Within SevenNet-l3i5+D3(BJ) (machine-learned potential), In4GaScN6 [P3] is found to have an elastic modulus C44 of 46.58 GPa, a νH of 0.337, a longitudinal sound velocity vl (polycrystalline) of 5.729 km s⁻¹, a transverse sound velocity vt of the polycrystalline aggregate of 2.843 km s⁻¹ and a Debye temperature from elastic constants of 387.6 K. TiAgGe2 [P4/nmm] (on the lattice of HfAgGe2) was studied in r²SCAN, where its elastic modulus C33 equals 110.7 GPa, its elastic modulus C44 equals 44.55 GPa, its νH equals 0.275, its longitudinal sound velocity vl (polycrystalline) equals 4.449 km s⁻¹, its transverse sound velocity vt of the polycrystalline aggregate equals 2.479 km s⁻¹ and its Debye temperature from elastic constants equals 315.1 K. BaAu2O2 [I41/amd] was studied in GGA-PBEsol, where its formation enthalpy equals -1.13 eV/atom. Within BEEF-vdW, Mg2In2S3Te2 [P-3m1] (remark: without LO-TO splitting) is found to have a maximum zone-center phonon frequency (no LO-TO splitting) of 365 cm⁻¹. Within SevenNet-l3i5 (machine-learned potential), LiAgGaBO4 [I-4] is found to have a mean atomic volume of 10.5 A^3/atom. Ti2PdSb3 [P-4m2] was studied in HSE12s, where its density of states N(E) averaged over approximately EF ± 0.2 eV equals 0.428 states/eV per atom. Mg3MnO4 [Cmmm] (keeping the Mg3CuO4 lattice) was studied in HISS, where its calculated bandgap energy equals 4.83 eV. Within LDA, beta-MnO2 [P42/mnm] (-0.75% (001) biaxial strain) is found to have a calculated bandgap energy of 0.00 eV. Experimentally, unstrained MnO2 (pyrolusite, P42/mnm) has a band gap of 0.25 eV. Au4CoSn2S7 [C2] was studied in MACE-MPA-0 (machine-learned potential) (remark: not the ground state), where its mean atomic volume equals 25.4 A^3/atom. CsZn4As3 [P4/mmm] was studied in LDA, where its formation enthalpy equals -0.28 eV/atom. Within MACE-MPA-0 (machine-learned potential), Fe5Te4 [I4/m] is found to have a formation enthalpy of -0.05 eV/atom. CsScS2 [R-3m] was studied in GGA-PBEsol, where its mh* (harmonic average over directions) equals 0.481 m_e. A 2D slab of Ti2MoS6 (keeping the W2MoS6 lattice) was studied in r²SCAN, where its density of states N(E) averaged over approximately EF ± 0.2 eV equals 0.685 states/eV per atom. Within LDA, Ir3Co [I4/mmm] (uniaxially strained by +2% along [001]) (remark: doubtful) is found to have a strain energy per atom of 7.430 meV per atom and a uniaxial stress (tension positive) of 9.108 GPa. Ca2GeO4 [I4/mmm] (at 16 GPa) was studied in r²SCAN, where its mh* (harmonic average over directions) equals 1.219 m_e. Within rev-vdW-DF2, PO2 [Im-3] (remark: doubtful) is found to have a CBM effective mass of 7.01 m_e. Within SevenNet-l3i5+D3(BJ) (machine-learned potential), LuInCl2Br4 [C2] is found to have a bulk modulus B0 of 13 GPa. HgAl2Po4 [I-4] was studied in PBEsol+D3(BJ), where its mh* (harmonic average over directions) equals 0.091 m_e. Ti3Sn [Pm-3m] (+1.6% biaxial (001) strain at constant perpendicular cell length) was studied in r²SCAN, where its Fermi-surface average of vF equals 1.809 10⁵ m/s, its strain energy per atom equals 7.114 meV per atom and its mean in-plane stress (negative in compression) equals 3.799 GPa. SrPbGe2O6 [Fm-3m] (uniaxially strained by +1.5% along [111]) was studied in HSE, where its cell parameter a equals 7.661 Å, its density equals 7.922 g/cm3, its average nearest-neighbour interatomic distance equals 2.071 Å, its shortest bond length from O to its first coordination sphere equals 1.915 Å, its d_max from O to its first coordination shell equals 1.916 Å and its average strain perpendicular to the loading direction equals -0.254 %. Within r²SCAN, Co3Sn2 [P4/mmm] (keeping the Co3Ga2 lattice) is found to have an average nearest-neighbour interatomic distance of 2.452 Å and a mean Sn-site bond distance (CN = 8) of 2.502 Å. Hf2TiSSe5 [P3m1] (+1% (0001) biaxial strain) was studied in r2SCAN+D3(BJ), where its strain energy per atom equals 1.965 meV per atom and its mean in-plane stress (negative in compression) equals 1.462 GPa. Within LDA, Pb2HgTe2Cl2 [C2/m] is found to have a mean atomic volume of 28.3 A^3/atom. BaCaTi2O6 [Pmm2] (-1.2% biaxial strain in the (100) plane) was studied in HSE, where its calculated bandgap energy equals 3.64 eV.